Calculated properties

monoclinic HfO₂, Hf self-interstitial (Hfᵢ), charge +3, spin 1/2, about C1 symmetry, nucleus: Hf with 7 O at 2.06 to 2.19 Å, 3.28 Å from the atom with the most spin; DD-PBE0 on HSE06 geometries (remark: hardly checked against measurements for such a metal; the orbital term is left out, and may be large; the isotropic part lacks core polarization); isotropic ¹⁷⁷Hf hyperfine coupling a: 6.31 MHz; axial ¹⁷⁷Hf hyperfine coupling b (A∥ = a + 2b): 0.20 MHz